Q: What does r2SCAN meta-GGA give for VCrP2 in P-3m1?
A: The PDOS(E_F) of vanadium 3d orbitals per eV per atom of V is 0.26, the PDOS(E_F) of chromium 3d orbitals per eV per atom of Cr is 0.21 and the PDOS(E_F) of phosphorus 3p orbitals per eV per atom of P is 0.056.

Task: estimate the r2SCAN meta-GGA result for tetragonal Au5SnSi in P4/mmm, #123.
Answer: PDOS(E_F) of gold 5d orbitals per eV per atom of Au 0.10, PDOS(E_F) of tin 5s orbitals per eV per atom of Sn 0.21, PDOS(E_F) of tin 5p orbitals per eV per atom of Sn 0.43 and PDOS(E_F) of silicon 3p orbitals per eV per atom of Si 0.36